DFT results

With r2SCAN+rVV10, we obtain for InSb3S6 (space group P21/m) a volume of 24.5 Å³ per atom.
With r2SCAN+rVV10, we obtain for Ag2CdSiS4 (space group Pc) a volume of 21.9 Å³ per atom.